Si5C3Ge2(1 0 0) surface (space group C2), 11.4 Å slab by PBEsol -> electron affinity χ 4.3 eV